With DFT (PBEsol), we obtain for CaRhGeSi$_{2}$ (space group I4mm) (remark: without LO-TO splitting) a top zone-centre optical mode of 377 cm⁻¹.